Computed values

[r2SCAN] intermetallic Ti2FeNiSn2 (P-4m2): crystal density = 6.94 g/cm3, formation energy with respect to competing phases = 81 meV/atom, E_coh per atom = 4.53 eV per atom, DOS at E_F = 0.42 per eV per atom
[r2SCAN+U] PbCoSiO4 (P63): crystal density = 5.83 g/cm3, formation energy with respect to competing phases = 9 meV/atom